DFT results

At the HSE06 level, a neutral Cd vacancy (V(Cd)) in CdHg2STe2 in C2, no. 5 (relative to the pure elements, supercell of 24 atoms) (remark: doubtful: it includes the strain energy of another functional's geometry) shows a formation energy of 2.95 eV.
According to optB88-vdW, a neutral Al vacancy (V(Al)) (next to 6 Al and 6 Zr) in ordered Hf0.5Zr1.5AlC in P3m1, no. 156 (32-atom supercell) has a density of states within about 0.4 eV of the Fermi level of 0.451 states/eV per atom.
At the PBEsol level, the (100) surface of Mn5Ge in Cmmm (3.7 Å film) (remark: doubtful) shows a work function of 4.73 eV.
According to r2SCAN-L, InNi8Sn2 in Immm, no. 71 has a density of states within about 0.4 eV of the Fermi level of 0.921 states/eV per atom.
At the HSEsol level, the (10-10) facet of GaNNb2 in P63/mmc, no. 194 (10.8 Å thin film) shows a calculated band gap of 0.00 eV.
According to HSE06, neutral interstitial N (N(i)) in AgLa4Mg3 in P4/mmm, no. 123 (relative to the pure elements, supercell of 32 atoms) (remark: doubtful: it includes the strain energy of another functional's geometry) has a formation energy of -2.35 eV.
At the HISS level, the (010) surface of Y6CoBr10 in P-1 (8.0 Å film) shows an electron affinity of 3.25 eV.
According to HSE06, Au substituting for Ir in TiIrSi in Pnma (1 in 8) has a density of states within about 0.4 eV of the Fermi level of 0.432 states/eV per atom.
According to r2SCAN, a neutral Cu vacancy (V(Cu)) (next to 3 Al and 9 Cu) in AlCu2Ni in Cm, no. 8 (36-atom supercell) has a mean outward shift of the defect site's first shell of neighbours of -0.015 Å and a largest shift of a host atom of 0.033 Å.
At the r2SCAN level, the (11-20) facet of Cr2GaN in R3m, no. 160 (4.2 Å thin film) (remark: doubtful: it includes the strain energy of another functional's geometry) shows a surface energy of 1.65 J/m2.
According to r2SCAN, Co2Nb3RuSi3 in Amm2, no. 38 has a volume of 13.8 Å³/atom.
According to r2SCAN+D4, the (10-10) surface of CaCuAs in P-62m (11.7 Å film) has an ionization energy of 2.35 eV.
At the LDA level, Al2Ga5Zn4 in C2/m, no. 12 (remark: doubtful: it includes the strain energy of another functional's geometry) shows a formation energy of 0.09 eV/atom.
According to MS0, a (010) film of AgIn5 (about 13 Å thick, with Ga for the outermost In) (remark: doubtful) has a density of states within about 0.2 eV of the Fermi level of 0.416 states/eV per atom.
According to r2SCAN, a neutral Se vacancy in MgAl2Se4 in I-4 (56-atom cell, from the pure elements) has a formation energy of 3.72 eV.
According to r2SCAN, the (010) facet of zinc metastannate in Pnc2, no. 30 (7.8 Å thin film) has a surface energy of 1.30 J/m2.